Simulation summary

## wurtzite aluminum nitride in P6_3mc, Mg_Al-B_Al pair, charge 0, spin 1/2, about Cs symmetry, nucleus: Al with 4 N at 1.87 to 1.90 Å, 1.9 Å from the atom with the most spin
HSE06 results
remark: the isotropic part lacks core polarization
principal ²⁷Al hyperfine value (smallest in size): -22.4 MHz
principal ²⁷Al hyperfine value (middle in size): -26.3 MHz
principal ²⁷Al hyperfine value (largest in size): -27.0 MHz

## α-Al2O3 in R-3c, Mg on Al's site next to Mg on Al's site, charge 0, spin 1, about Ci symmetry, nucleus: Al with 6 O at 1.83 to 1.98 Å, 1.96 Å from the atom with the most spin, mean of 2 alike
HSE06 results
remark: the isotropic part lacks core polarization
principal ²⁷Al hyperfine value (smallest in size): -5.56 MHz
principal ²⁷Al hyperfine value (middle in size): -7.01 MHz
principal ²⁷Al hyperfine value (largest in size): -7.20 MHz